Calculated properties

crystal, space group, case, functional, remark, result
a Ga vacancy near the interface of pseudomorphic Al0.5Ga0.5N on GaN(0001), -, "6.2 Å into the GaN from interface 1, the Ga face, (0001), of GaN against Al0.5Ga0.5N, at a site bonded to 4 N", HISS, one site in one model; a metastable level in HSE06; the defect moves or rebonds away from this site; a broken-symmetry spin state; the same calculation in HSE06 missed its lab check, (+2/+1) charge transition level above the VBM of GaN 0.33 eV
amorphous HfO2 with 6.7 OH per nm², -, "band of the antisymmetric Hf-O stretch of O bonded to two Hf (one mode per cell) at the reacting site after the step O-HfCl3* + H2O → O-HfCl2(OH)* + HCl (earlier: HfCl4 binds at O-H and loses Cl as HCl), 1.2 nm² cell", rev-vdW-DF2, "not checked against measurements; one small patch, and a learned potential made the glass; the product may have lower forms", infrared band strength per cell for out-of-plane polarisation 120 km/mol
a-In-Ga-O (cation ratio In:Ga = 1:1), -, "O atom (bonded to 2 In and 1 Ga; 3.32 Å from the defect) at an O vacancy with one H 3.7 Å away (charge -1; as H on metal; the missing O was bonded to 1 In and 2 Ga; the metals nearest to the vacant site are In at 1.5 Å, In at 2.0 Å, In at 2.4 Å, In at 3.3 Å and Ga at 3.3 Å)", r²SCAN, "not checked against measurements; a learned potential made the glass; it may ionize in a larger cell; metals trap two of the electrons, and in HSE06 such forms are almost never as stable as charge +1; without the cell's charged background, about 0.2 eV higher per unit of positive charge; with the core hole its sign may differ", "initial-state oxygen 1s core-electron binding energy minus its mean value in the film without defects -0.16 eV; initial-state contribution to the O 1s binding energy shift, referenced to the same atom with no defect present -0.12 eV"
"InP(110) slab, initially bare, with Br surface coverage of 2.7 atoms per square nanometre", -, 1.47 nm² cell, r2SCAN+rVV10, "a rebuilt layer, which a real surface needn't reach; this method missed its lab check on level shifts", "HOMO level of the slab's upper half relative to vacuum -6.14 eV; lowest empty level of the top half of the slab, measured from vacuum -4.78 eV"
rhodium aluminide, Pm-3m, "W diffusion by exchange with a vacancy, on Rh's site, paired with a vacancy of Rh, rich limits set by the pure elements or spontaneous vacancies, ignoring other compounds", PBEsol on r2SCAN geometries, the same calculation in r2SCAN missed its lab check; diffusion in real samples may be far faster, activation energy for diffusion including vacancy formation in the rhodium-rich limit 5.64 eV; activation energy for diffusion including vacancy formation in the aluminum-rich limit 3.71 eV
rhombohedral barium titanium oxide, -, "interstitial Mg (Mg_{i}), with the pure elements as reservoirs", rev-vdW-DF2 with HSE06 band edges, a lower state may be missing; not checked against measurements, energy of defect formation with the Fermi level at the gap centre 0.25 eV; stable charge state q at midgap E_F 2 e
C-type scandium(III) oxide, -, "O monovacancy (V_{O}), net spin 0 μB at charge 0 and 1 μB at charge -1", r²SCAN, one charge would lose its carrier to a band, mass-weighted lattice relaxation ΔQ between the 0 and -1 charge states 1.27 amu^½ Å; peak atomic displacement for the 0/-1 charge-state pair 0.09 Å
hafnium monocarbide, Fm-3m, "Mn diffusion by exchange with a vacancy, on C's site, paired with a vacancy of C", r²SCAN, -, "m_Mn, lowest-energy state 2.85 μ_B; defect relaxation volume in the ground state 12.6 Å³; shortest Mn-Hf distance in the lowest-energy state 2.28 Å; shortest Mn-C distance in the lowest-energy state 2.45 Å"
hexagonal La2O3, P-3m1, "Hf on La's site next to a vacancy of O, charge -3, spin 1, on the O site with 4 La at a mean 2.39 Å, about Cs symmetry, nucleus: Hf with 3 O at 2.04 Å, part of the defect, 3.44 Å from the atom with the most spin", HSE, hardly checked against measurements for such a metal; the ground state is unsure; the isotropic part lacks core polarization, isotropic hyperfine coupling constant of ¹⁷⁷Hf -79.2 MHz; dipolar ¹⁷⁷Hf hyperfine coupling constant T (A∥ = a_iso + 2T) -3.31 MHz
SiH3CH3 adsorbed on Si-terminated MnP-type RhSi(011) (axes b < a < c) precovered with 4.4 PF3 per nm², -, 1.58 nm² cell, rev-vdW-DF2, this method missed its lab check on clean surfaces, adsorption energy (negative values indicate binding) -0.30 eV
the reaction SiH2Cl2* → SiHCl2* + H* on Ru/Si-terminated CsCl-type RuSi(110) precovered with 6.2 CO per nm², -, 0.97 nm² cell, harmonic transition-state theory on r2SCAN+rVV10//rev-vdW-DF2, the same calculation in rev-vdW-DF2 missed its lab check on clean surfaces' barriers, "log10 of the forward rate constant in s⁻¹ at 200 °C 6.7; log10 of the forward rate constant in s⁻¹ at 300 °C 7.8; log10 of the forward rate constant in s⁻¹ at 400 °C 8.6; log10 of the reverse rate constant in s⁻¹ at 300 °C, per site at unit coverages 3.4; log10(reaction probability per collision from the gas) at 300 °C, site blocking by the layer ignored 0.0"
acid hydrolysis of the Si-O bond in the Si(C2H5)(CH3)2-OSiH3 cluster model of a silylated oxide or low-k film by H3O⁺ in aqueous solution, -, "3 further explicit waters, etchant at 1 mol/L, direct path with no adduct", B3LYP-D4/C-PCM, "this method missed its lab check; probably too high, as the hydronium must stay beside the bond", G(top) − G(bottom) at 25 °C for the two points that set the ωB97M-V barrier 109.5 kJ mol⁻¹
"diamond(100)-(2×1) surface with H on both atoms of every dimer, one each, following adsorption of 2.0 HCl per nm²", -, "reaction HCl(g) → HCl(surface, split or whole), 1.01 nm² cell", RPBE//r2SCAN+rVV10, "r2SCAN+rVV10 missed its lab check on metals; a rebuilt layer, which a real surface needn't reach", "mean ΔE_rxn from zero up to this coverage 0.88 eV; coverage-averaged reaction energy, 1.0 nm⁻² → this coverage -0.03 eV"
amorphous InGaZnO_x (In/Ga/Zn molar ratio 1/2/1), -, "O atom (bonded to 2 In, 1 Ga and 1 Zn at 1.94 to 2.22 Å), defect-free, quenched sample 8", r²SCAN, such values missed their lab check; a learned potential made the glass, oxygen-17 quadrupolar coupling C_Q -2.07 MHz; quadrupolar asymmetry parameter η_Q 0.70
perovskite BaZrO3 with 1 C for Zr in 8 formula units, -, "stress-free, space group R3m, pseudocubic axes a ≤ b ≤ c", PBEsol on r2SCAN+rVV10 geometries, this method missed its lab check; its symmetry isn't settled, optical dielectric constant along the a axis 4.63; b-axis optical permittivity 4.63; clamped-ion dielectric constant in the c direction 4.63
gas-phase conversion of MoH2(O)Cl2 to MoH3(O)Cl via protonolysis by H2 with release of HCl, -, -, r2SCAN-D4//ωB97X-D3(BJ) (ωB97X-V for some structures), the same calculation in ωB97M-V missed its lab check on activation energies, enthalpy of the singlet transition state relative to the separated reactants at 298 K 115.4 kJ mol⁻¹